DFT-r2SCAN gives an O vacancy with added NH near the interface of SiO2 on the polar faces of 4H-SiC (0.7 Å into the amorphous SiO2 from interface 2, the C face (000-1) of 4H-SiC against SiO2) (remark: one site in one model; one charge is only metastable; the passivant doesn't stay bonded at the defect; the same calculation in HSE06 missed its lab check) a (+2/+1) charge transition level above the VBM of 4H-SiC of -1.85 eV.